Calculated properties

| crystal | space group | case | method | remark | result |
|---|---|---|---|---|---|
| (0001)-oriented β-Si3N4 with 6.0 NH2 and 6.0 NH surface species per nm² | - | band of the symmetric N-H stretch of weakly hydrogen-bonded NH2 bonded to Si (5 modes per cell) at the reacting site before the step N-H* + Hf(NMe2)4 → N-Hf(NMe2)3* + HNMe2, supercell cross-section 1.5 nm² | rev-vdW-DF2 | - | average length of the stretching bonds 1.021 angstrom |
| dissociation of HCO* into CO* and H* on Si-terminated hexagonal MoSi2(10-11) | - | - | harmonic transition-state theory on RPBE//rev-vdW-DF2 | the saddle has no imaginary mode on a rigid slab; a much lower path may exist; the saddle is mainly another motion than the bond's breaking | log10 kf(200 °C) in s⁻¹ 4.4; log10 kf(300 °C) in s⁻¹ 6.1; log10 kf(400 °C) in s⁻¹ 7.2; log10 of the reverse rate coefficient in s⁻¹ per surface site at 300 °C, for unit coverages of the reacting species 0.9 |
| OH-terminated amorphous Al2O3 (7.2 OH nm⁻²) | - | reaction O-H* + Mo(NMe2)4 → O-Mo(NMe2)3* + HNMe2 (Mo(NMe2)4 = tetrakis(dimethylamido)molybdenum) at a full inhibitor layer of bis(dimethylamino)dimethylsilane (bound by SiMe2(NMe2)2 + H* → SiC4H12N* + C2H7N; 1.8 per nm²), simulation cell cross-section 1.11 nm² | r2SCAN+rVV10 | not checked against measurements; one patch of a glass that a learned potential made; the slab has a lower form | reaction energy between isolated reactants and isolated products 0.45 eV |
| Ni | Fm-3m | interstitial nitrogen atom (N_{i}), ferromagnetic, p(N2) = 1 bar, assuming no compound formation | r2SCAN on rescaled RPBE geometries | the same calculation in RPBE missed its lab check on heats of solution; this functional tends to overestimate metals' moments | log₁₀ solubility of N (N/host atomic ratio) at 100 °C -20.0; log₁₀ solubility of N (N/host atomic ratio) at 400 °C -13.1; log₁₀ solubility of N (N/host atomic ratio) at 800 °C -9.8 |
| wurtzite AlN containing 33.3 at.% lanthanum relative to total cations | - | (0001) monodomain film, in-plane biaxial strain -1%, a single quasi-random Al32La16N48 configuration | DFT-r2SCAN | not checked against measurements | e33 0.91 C/m²; e31 -0.81 C/m²; e15 -0.83 C/m²; e31,f -1.20 C/m² |
| F-terminated Si(100)-(2×1) (one F per dimer atom) | - | etch step (*Si)SnF3 + *Si-F → *Si + *Si + SnF4(g) (SnF4 leaving, with a neighbour's F; once the site has reacted with 2 F2; Sn in place of the reacting Si atom), supercell cross-section 1.18 nm² | RPBE//r2SCAN+rVV10 | r2SCAN+rVV10 missed its lab check on desorption; may include the relief of strain in an etched pit | reaction energy to separated products 1.40 eV |
| hydroxylated (-111) surface of monoclinic ZrO2 with 4.5 bridging OH groups per nm² | - | surface Zr atom (bonded to 6 O; 1.4 Å below the adsorbate-free surface's top heavy atom) beside reacted SiMe3Cl (split into C3H9Si (on O) and Cl (on Zr)), surface coverage 0.75 nm⁻² | r2SCAN ΔSCF on r2SCAN+rVV10 geometries | its lab check passed, but had no case like this; its calibration, in a metal, may not carry over; other products may be lower; less sure for a transition metal in a compound | Zr 3d5/2 core-electron binding energy (CEBE) from the adsorbate-free substrate's vacuum level on a scale anchored to one measured line 186.46 eV |
| clean W(110) surface | - | reaction Hf(NMe2)4 → Hf(NMe2)3* + NMe2* (Hf(NMe2)4 = tetrakis(dimethylamido)hafnium) at a full inhibitor layer of butyl(dimethylamino)dimethylsilane (bound by SiMe2(nBu)(NMe2) → SiC8H20N* + ½ H2; 2.0 per nm²), in-plane cell area 1.48 nm², pressure of the gas 10 Pa | transition-state theory on optB88-vdW//r2SCAN+rVV10 | not checked against measurements; with estimated vibrations | log10[k(250 °C)/s⁻¹] for the adsorbed precursor state reacting -18.4 |
| amorphous SiO2 with a surface OH concentration of 4.1 per nm² | - | reaction O-H* + AlMe2(OiPr) → O-AlMe(OiPr)* + CH4 (first ligand exchange), periodic surface cell, 1.45 nm² | ωB97M-V//r2SCAN+rVV10 | r2SCAN+rVV10 missed its lab check on barriers; one patch of a glass that a learned potential made; the reference surface relaxed to a lower form | activation energy from the adsorbed state 0.84 eV; apparent activation energy (TS relative to the separated reactants) -0.91 eV; reverse barrier from the adsorbed products 1.45 eV |
| atomic Cl adsorbed on hydroxylated anatase TiO2(001), with 4.7 terminal OH per nm² | - | coverage of 0.78 nm⁻² | HSE06-D3//r2SCAN+rVV10 | not checked against measurements; the real surface's reconstruction is left out | binding energy to the surface (negative if bound) -0.56 eV; adsorption energy per half Cl2 molecule consumed, free Cl2 as reference 0.76 eV |
| δ-HfN | - | r2SCAN-relaxed structure | LAK + Boltzmann transport with a constant mean free path | not checked against measurements | orbital contribution to the transverse MR ratio (3-axis avg., B·λ = 100 T·nm) 0.47 %; orbital contribution to the transverse MR ratio (3-axis avg., B·λ = 1000 T·nm) 8.2 %; orbital LMR at B × MFP = 100 T nm (mean of three axes) 0.27 %; orbital LMR at B × MFP = 1000 T nm (mean of three axes) 2.7 % |
| wurtzite GaN | P63mc | B on Ga's site next to a vacancy of Ga, charge 0, spin 3/2, about C1 symmetry, nucleus: Ga with 4 N at 1.93 to 1.99 Å, 1.99 Å from the atom with the most spin | DFT-HSE06 | the isotropic part lacks core polarization | Fermi contact term for ⁶⁹Ga -32.4 MHz; anisotropic part (A∥ − a_iso)/2 of the ⁶⁹Ga hyperfine interaction -0.53 MHz |
| the aqueous reaction HCl + As(OH)2(OAs(OH)2) → AsCl(OH)2 + As(OH)3 | - | undissociated molecules at 1 mol/L in pure water, no explicit solvent | ωB97M-V/C-PCM//B3LYP-D4 | checked against only a few measurements | reaction free energy at 25 °C -27.7 kJ/mol |
| dissociation of CoH(CO)3 into Co(CO)3 and H in the gas phase | - | - | CCSD(T)//ωB97X-D3(BJ) | not checked against measurements; some of this molecule's thresholds have a large triples correction; spin-contaminated | bond strength (BDE, 0 K) 2.66 eV |
| transition state of the gas-phase oxygen transfer MoOCl4 + CO → MoCl4 + CO2 | - | via the spin-triplet route | ωB97X-D3(BJ) | - | length of the Mo-O bond being cleaved 1.80 angstrom; Mayer bond index of the breaking Mo···O bond 1.20; C-O distance (forming bond) 1.91 angstrom; Mayer's bond order for the nascent carbon-oxygen bond 0.37 |
| pseudomorphic Ni on Mo(100) | - | - | DFT-PBEsol | the same calculation in r2SCAN+rVV10 missed its lab check on wetting | formation energy per atom of monolayer 1 relative to the unstrained bulk metal (negative = wetting) -0.41 eV; per-atom energy of added monolayer 2 with the unstrained bulk metal as zero -0.04 eV; per-atom energy of added monolayer 3 with the unstrained bulk metal as zero 0.44 eV; excess surface energy of the monolayer-covered substrate over the bare substrate, bulk-metal reference -0.67 J m-2; Eb per atom at 1 ML vs. free atoms (positive = bound) 5.87 eV; energy per atom for the first ML to go subsurface, under the outermost substrate layer 0.73 eV |
| dissociative attachment process e + InH2I → H + InHI⁻ in the gas phase | - | - | CCSD(T)//ωB97X-D3(BJ) | not checked against measurements | thermodynamic threshold (T = 0 K) 0.52 eV |
| dissociative attachment process e + WOBr3 → O + WBr3⁻ in the gas phase | - | - | CCSD(T)//ωB97X-D3(BJ) | not checked against measurements; a large triples correction | thermodynamic threshold (T = 0 K) 5.00 eV |
| two-atom system of uncharged Cl and Se in free space | - | most stable electronic state found within the spin-unrestricted approach | scalar-relativistic r2SCAN | - | expectation value of the total spin-squared operator S² at r = 0.2 Å 3.76; expectation value of the total spin-squared operator S² at r = 0.25 Å 3.75; expectation value of the total spin-squared operator S² at r = 0.3 Å 3.75; expectation value of the total spin-squared operator S² at r = 0.35 Å 3.76; expectation value of the total spin-squared operator S² at r = 0.4 Å 3.76; expectation value of the total spin-squared operator S² at r = 0.45 Å 3.76 |
| dissociation of POI into PI and O in the gas phase | - | - | PBE0-D3(BJ)//ωB97X-D3(BJ) | not checked against measurements | bond strength (BDE, 0 K) 6.05 eV |
| a-InGaZnO4 (cooling rate 270 K/ps) | - | O atom (of a hydroxyl; neighbours Zn at 1.95 Å (which has 4 O), Zn at 2.11 Å (5 O), In at 2.35 Å (5 O); H at 0.972 Å; 0.97 Å from the defect) at interstitial H (charge -1; as a hydroxyl; nearest metals Zn at 2.4 Å, Zn at 2.5 Å, In at 2.7 Å, In at 2.8 Å and Ga at 3.2 Å) | LAK on r2SCAN geometries | such values missed their lab check; a learned potential made the glass; metals trap two of the electrons, and in HSE06 such forms are almost never as stable as charge +1 | C_Q(¹⁷O) -6.09 MHz; ηQ 0.32 |
| GaCl2(OH2) + Cl⁻ channel of DEA to gaseous GaCl3(OH2) | - | - | ωB97M-V//ωB97X-D3(BJ) | not checked against measurements | thermodynamic threshold (T = 0 K) 0.72 eV |
| a-In–Ga–Zn–O with cation ratio In:Ga:Zn = 4:2:3 | - | O atom (bonded to 2 In and 1 Zn; 1.69 Å from the defect) at interstitial H (charge +1; as a hydroxyl; nearest metals Zn at 2.4 Å, In at 2.5 Å, Zn at 2.6 Å, In at 2.7 Å and Ga at 3.0 Å) | DFT-r2SCAN | such values missed their lab check; a learned potential made the glass; the sign means little, as η is near 1 | C_Q(¹⁷O) -3.01 MHz; ηQ 0.97 |
| *Ru(OH) → *RuO + *H over Ru(10-11) | - | - | rev-vdW-DF2 | this method missed its lab check; a much lower path may exist | reaction barrier measured from the adsorbed reactant 1.28 eV |
| PH3 adsorbed on hydroxylated monoclinic HfO2(-111), with 2.3 terminal OH, 2.3 bridging OH and 2.3 H2O per nm² | - | coverage 0.76 per nm², intact | HSE06-D3//r2SCAN+rVV10 | not checked against measurements | binding energy to the surface (negative if bound) -0.74 eV |
| amorphous Si2N2O surface model with NH2, OH and NH groups at respective areal densities of 1.7, 3.4 and 3.4 nm⁻² | - | reaction Mo(CO)6 → Mo(CO)5* + CO, simulation cell cross-section 1.18 nm² | r2SCAN+rVV10 | not checked against measurements; its edge-sharing tetrahedra may be unusually reactive; one patch of a glass that a learned potential made; the slab has a lower form | reaction energy with the products still adsorbed, referenced to the separated reactants 0.11 eV; reaction energy between isolated reactants and isolated products 0.31 eV; product desorption energy 0.20 eV |
| Ga⁺ + I⁻ ion-pair channel in gas-phase electron–GaI collisions | - | - | r2SCAN-D4//ωB97X-D3(BJ) | not checked against measurements | thermodynamic threshold (T = 0 K) 6.67 eV |
| a 4-atom Ru cluster on TiN(111), with a full layer of O in the places of the next N | - | unreacted with the surface | r2SCAN+rVV10 | this method missed its lab check; its magnetic state differs between methods; an idealized termination | energy of the heaped or upright form less the flat-lying form 0.11 eV |
| outward diffusion of H at the Si-terminated MnP-type RhSi(011) surface | - | axes b < a < c, 1.3 H atoms/nm², from its most stable site 2.15 to 4.3 Å deep to that up to 2.15 Å deep, no tunneling | rev-vdW-DF2 + harmonic transition-state theory | not checked against measurements | log10 k (k in s⁻¹) at 200 °C 8.3; log10 k (k in s⁻¹) at 300 °C 9.1; log10 k (k in s⁻¹) at 400 °C 9.7 |
| the first intermediate in the aqueous oxidation of the Ge-Si bond of Ge(SiH3)(OH)2-SiH3 (a cluster model of SiGe) by HO2⁻ | - | 2 further explicit waters, etchant at 1 mol/L, multistep oxidation; at this point: adduct | B3LYP-D4/C-PCM | - | Ge(central)–Si(leaving) bond length 2.400 angstrom |
| Mo | Im-3m | relaxed (112)[-1-11] shear, constant hydrostatic P = 8 GPa, stress and strain measured from the pressurized state | RPBE | not checked against measurements | ideal shear strength (first maximum of the true stress) 16.1 GPa; engineering shear strain γm corresponding to the stress maximum 17.5 % |
| clean wurtzite ZnO(10-10) | - | Si atom (in C3H9Si; bonded to 3 C, and to O of the surface) of the adsorbed product of the step SiMe3(NMe2) → SiMe3* + NMe2*, surface coverage 0.75 nm⁻² | r2SCAN ΔSCF on r2SCAN+rVV10 geometries | its lab check passed, but had no case like this; the product may have lower forms | Si 2p3/2 core-electron binding energy (CEBE) from the adsorbate-free substrate's vacuum level on a scale anchored to one measured line 106.34 eV |